Computed values

Crystal; Space group; Case; Method; Remark; Result
pseudomorphic Al on clean cubic TaN(100); -; -; r²SCAN+rVV10; "this method missed its lab check on wetting; depends on the slab's thickness, as the crystal is unstable; includes a change of the substrate itself; a soft, vacancy-free slab, unlike the real crystal"; "differential formation energy per atom of monolayer 1, unstrained bulk metal reference (wetting if negative) -0.06 eV; formation energy per atom of monolayer 2 relative to the unstrained bulk metal 0.11 eV; change in surface free energy from the first ML at 0 K, with the metal chemical potential set to the bulk metal -0.10 J/m2"
A-type La2O3; -; point defect C(O), spin magnetic moments of 1 and 0 μB in charge states +5 and +4, respectively, metastable in charge state +5; HSE06 hybrid DFT; "it has rearranged away from the named sites; one charge is never the lowest (negative U); an unsure charge correction; the host also self-traps holes; such barriers missed their lab check, and real ones can be far lower"; classical barrier for hole capture at charge state +4 (configuration-coordinate diagram) 0.14 eV
rutile SnO2; -; point defect Co(Sn), spin magnetic moments of 1 and 2 μB in charge states 0 and -1, respectively, metastable in charge state -1; DD-r²SCAN + one-dimensional multiphonon theory with HSE06 coupling; "a lower electronic state was found; from an extrapolated curve; such values missed their lab check badly, and real capture can be far faster"; direct non-radiative multiphonon capture cross-section for electrons at 300 K, defect initially in charge state 0 8.9e-19 cm²
gaseous Si(GeH3)(NMe2)3; -; name: tris(dimethylamino)(germyl)silane; binary-encounter-Bethe (BEB) theory on G0W0 levels//ωB97X-D3(BJ); not checked against measurements; "Maxwellian electron-impact ionization rate coefficient at Te = 2 eV 1.2e-15 m³/s; Maxwellian electron-impact ionization rate coefficient at Te = 3 eV 8.5e-15 m³/s; Maxwellian electron-impact ionization rate coefficient at Te = 5 eV 5e-14 m³/s; Maxwellian electron-impact ionization rate coefficient at Te = 10 eV 2.5e-13 m³/s"
GaAs; -; B(Ga)–Ga(As) center, charge +1, spin 1/2, about Cs symmetry, nucleus: As with 4 Ga at 2.45 to 2.48 Å, 3.79 Å from the atom with the most spin, mean of 2 alike; HSE06 hybrid DFT; "probably depends on the cell's size; the isotropic part lacks core polarization; in a test radical the isotropic part was over 25% off the all-electron value"; "smallest-magnitude principal value of the ⁷⁵As hyperfine tensor 15.0 MHz; arsenic-75 hyperfine tensor eigenvalue with the middle absolute value 17.2 MHz; principal HFCC A(⁷⁵As), greatest in magnitude 53.8 MHz"
GaAl3P4; P-43m; point defect Mn(Ga), ordered phase of the alloy; HSE06 hybrid DFT; this method missed its lab check on levels; 300 K emission peak width (FWHM) for capture of a CBM electron by the 0 charge state 0.28 eV
hydroxylated MgO(111), with 13.1 bridging OH per nm²; -; band of the O-H stretch of weakly hydrogen-bonded OH bonded to three Mg (2 modes per cell) at the reacting site after the step O-H* + Hf(NMe2)4 → O-Hf(NMe2)3* + HNMe2, 0.9 nm² cell; r²SCAN+rVV10; the product may have lower forms; "avg. bond length (stretching bonds) 0.955 angstrom; Cartesian spring constant between the bonded atoms along the internuclear axis 51.9 eV/Å²; d(H···C) 2.37 angstrom"
outward diffusion of H at the stepped Rh(211) surface; -; the most weakly bound atom of an adsorbed layer of 15.5 H atoms/nm² (11 per cell), with the others left on the surface, from its most stable site up to 2.15 Å deep to that on the surface, no tunneling; RPBE + harmonic transition-state theory on rescaled rev-vdW-DF2 geometries and vibrations; not checked against measurements; "decimal logarithm of the rate constant k in reciprocal seconds at 200 °C 10.7; decimal logarithm of the rate constant k in reciprocal seconds at 300 °C 11.0; decimal logarithm of the rate constant k in reciprocal seconds at 400 °C 11.3"
reaction Hf(CH3O)(MeCp)2(CH3)(NH2)* + H* → Hf(CH3O)(MeCp)2(NH2)* + CH4* on Hf/N-terminated HfN(100); -; -; harmonic transition-state theory on optB88-vdW//rev-vdW-DF2; "the same calculation in rev-vdW-DF2 missed its lab check on barriers; a lower path, on which other bonds change too, may exist; further bonds break past the saddle"; "log10 k_fwd (s⁻¹ per site, unit coverages) at 200 °C -8.8; log10 k_fwd (s⁻¹ per site, unit coverages) at 300 °C -5.0; log10 k_fwd (s⁻¹ per site, unit coverages) at 400 °C -2.3; log10 of the backward rate constant in site⁻¹ s⁻¹ at 300 °C and unit coverages -11.7"
Sn substituting for Ti at the (131) twin boundary in C54 TiSi2; -; 1.37 solute atoms per square nanometre, a-axis shortest, c-axis longest; GGA-PBEsol; not checked against measurements; most-stable-site segregation energy, bulk TiSi2 same-site reference, negative when bound -0.50 eV
AlAs (F-43m) with Ge on 1.56% of the Al sites (3.4×10²⁰ cm⁻³); -; periodic array of neutral dopants, at the undoped r2SCAN lattice, no spin-orbit coupling; TASK on r²SCAN geometries; "not checked against measurements; other states lie between the host-like edges"; calculated eigenvalue gap between occupied and empty bands of the doped system on the k-mesh used 0.086 eV
the reaction Ru(CH2CHCHCH2)(PhEt)* → Ru(cyclo[C(CHCH3)CHCHCHCHCH])(CH2CHCHCH2)* + H* on Ru(0001) precovered with 7.5 NH per nm²; -; 1.59 nm² cell, PhEt: ethylbenzene; rev-vdW-DF2; the layer has a lower arrangement that the search missed; "ν‡ (magnitude of the imaginary frequency, fixed slab) 653 cm⁻¹; transition-state net Bader charge of the adsorbate -0.63 e; ZPVE correction to the forward barrier height -0.12 eV"